1. Zr2NbSi2 (space group P4/mbm), (101) surface, 11.4 Å film: DFT (r2SCAN) electronic density of states near the Fermi level (within about 0.2 eV) 0.563 states/eV per atom
2. La3In2Ga (space group P-3m1, trigonal), (10-10) surface, 4.7 Å slab: DFT (LDA) electronic density of states near the Fermi level (within about 0.2 eV) 1.207 states/eV per atom
3. CoPt (space group R3m, rhombohedral), (11-20) surface, 6.7 Å slab: r²SCAN+rVV10 electronic density of states near the Fermi level (within about 0.2 eV) 0.873 states/eV per atom, degree of spin polarisation around EF -42.26 %, largest local spin magnetic moment μ_spin 2.245 Bohr magnetons
4. PtAu4Ag4 (space group I4/mmm, tetragonal), (110) surface, 12.1 Å slab: DFT (r2SCAN) electronic density of states near the Fermi level (within about 0.2 eV) 0.228 states/eV per atom
5. Zr6CuAs2, (10-10) film, about 13 Å thick (on the ordered crystal's own axes), with Ti for the outermost Zr: DFT (r2SCAN) electronic density of states near the Fermi level (within about 0.2 eV) 0.756 states/eV per atom, degree of spin polarisation around EF 10.21 %, largest local spin magnetic moment μ_spin 1.370 Bohr magnetons
6. VMo4Ir5 (space group P4/mmm, tetragonal): DFT (PBEsol) electronic density of states near the Fermi level (within about 0.2 eV) 0.698 states/eV per atom, isotropic shear modulus μ (Hill approximation) 180.2 GPa, aggregate Young's modulus Y (VRH) 457.8 GPa, single-crystal elastic constant C11 658.7 GPa, single-crystal elastic constant C12 92.94 GPa, single-crystal elastic constant C13 238.9 GPa
7. SnSb3 (space group R-3m, rhombohedral): r²SCAN-L electronic density of states near the Fermi level (within about 0.2 eV) 0.296 states/eV per atom
8. Ti3Nb (space group Amm2, orthorhombic), (010) surface, 9.5 Å slab: hybrid DFT (HSE06) electronic density of states near the Fermi level (within about 0.2 eV) 0.681 states/eV per atom
9. LaRh4In6 (space group I-42m, tetragonal), (100) surface, 10.3 Å slab: DFT (PBEsol) electronic density of states near the Fermi level (within about 0.2 eV) 0.716 states/eV per atom
10. Sc4Ir2Rh (space group R-3m, rhombohedral): v2-sregTM electronic density of states near the Fermi level (within about 0.2 eV) 0.578 states/eV per atom
11. Ag2TcI6 (space group R-3, rhombohedral), 2D sheet, 2-layer: r²SCAN+rVV10 (remark: doubtful: the average over energy may be far from the value at the Fermi level itself, and can even change the other way) electronic density of states near the Fermi level (within about 0.2 eV) 1.003 states/eV per atom
12. MnAu3, (0001) surface slab, ~9 Å thick: hybrid DFT (HSE06) (remark: not the ground state; doubtful) electronic density of states near the Fermi level (within about 0.2 eV) 0.373 states/eV per atom, degree of spin polarisation around EF 5.20 %